- rutile TiO2 (P42/mnm), Ni on Ti's site, charge -2, spin 1, about D2h symmetry: DD-PBE0 on HSE06 geometries sum of Ni atomic spin populations 1.66 electrons, sum of O atomic spin populations 0.24 electrons, sum of Ti atomic spin populations 0.10 electrons